Simulation summary

| formula | space group | case | method | work function φ [eV] |
|---|---|---|---|---|
| Pd2SiGe | P21 | (001) surface, 10.7 Å film | r²SCAN | 4.56 |